Simulation summary

According to DFT-r2SCAN, Y2Sc2Se3S (space group Pm) (-3% biaxial strain in the (001) plane) has a lowest zone-center optical phonon frequency (negative if imaginary) of 103.3 cm^-1. According to DFT-PBEsol, trigonal B2Al4P5As (space group P3m1) (biaxially strained by +0.75% in the (0001) plane) has a lowest zone-center optical phonon frequency (negative if imaginary) of 56.21 cm^-1. According to DFT-PBEsol, IrPtAl2 (space group Cmme) has a lowest zone-center optical phonon frequency (negative if imaginary) of 35.28 cm^-1, an electron-phonon coupling constant λ of 0.448 and an average distance an electron travels between collisions at 300 K of 6.163 nm. At the DFT-PBEsol level, cubic SrCaAuP (space group F-43m) shows a lowest zone-center optical phonon frequency (negative if imaginary) of 78.58 cm^-1 and a n_e − n_o of 0.000. At the DFT-PBEsol level, tetragonal YLuV2Se8 (space group I-4) (biaxially strained by -0.75% in the (001) plane) shows a lowest zone-center optical phonon frequency (negative if imaginary) of 28.67 cm^-1. According to DFT-PBEsol, orthorhombic In3AlAs3Sb (space group Pmm2) (external pressure of 2 GPa) has a lowest zone-center optical phonon frequency (negative if imaginary) of 34.22 cm^-1. At the DFT-r2SCAN level, orthorhombic tricopper germanide ((001) in-plane biaxial strain of +1.5%, no out-of-plane cell relaxation) shows a lowest zone-center optical phonon frequency (negative if imaginary) of 98.77 cm^-1. At the DFT-r2SCAN level, alpha-cristobalite SiO2 (space group P41212) shows a lowest zone-center optical phonon frequency (negative if imaginary) of 50.48 cm^-1.